DFT results

Mg2Be3STe4 (space group R3m); r2SCAN+SOC; hole effective mass mh* harmonically averaged over directions: 0.417 m0
RbLiO2 (space group P6_3/mmc); DFT-PBEsol; hole effective mass mh* harmonically averaged over directions: 1.537 m0
Zn5SeTe4 (space group I-4); DFT-r2SCAN; hole effective mass mh* harmonically averaged over directions: 0.239 m0
ZnSiSb2 (space group I-42d); HISS; hole effective mass mh* harmonically averaged over directions: 0.177 m0
Cs2GeS3 (space group C2/m); optB88-vdW; hole effective mass mh* harmonically averaged over directions: 1.786 m0
YInN2 (space group I4_1/amd); DFT-PBEsol; hole effective mass mh* harmonically averaged over directions: 0.625 m0; Hill shear modulus: 97.72 GPa; Young's modulus E in the Hill approximation: 245.7 GPa; C11: 272.2 GPa; C12: 87.29 GPa
Cs2Li3AgCl4I2 (space group P1); DFT-r2SCAN; hole effective mass mh* harmonically averaged over directions: 1.953 m0; highest Gamma-point phonon wavenumber of the calculated cell: 480.7 cm-1; CsLi2Cl2I–CsAg2Cl2I mixing energy (P21/m endmembers as reference): 5.071 meV atom⁻¹
Zn4SnGeO8 (space group F-43m); DFT-r2SCAN (remark: doubtful); hole effective mass mh* harmonically averaged over directions: 2.356 m0
CdGa2GeO6 (space group P-3m1); TASK; hole effective mass mh* harmonically averaged over directions: 1.452 m0
Mg4N2BrI (space group R-3m); DFT-PBEsol; hole effective mass mh* harmonically averaged over directions: 0.336 m0; Hill shear modulus: 48.20 GPa; Young's modulus E in the Hill approximation: 119.4 GPa; C11: 189.7 GPa; C12: 44.42 GPa
Cs4Ba3SrBi4 (space group I-42m); DFT-r2SCAN (remark: doubtful); hole effective mass mh* harmonically averaged over directions: 0.966 m0
CsInW2O8 (space group P-3m1); DFT-r2SCAN (remark: doubtful); hole effective mass mh* harmonically averaged over directions: 3.268 m0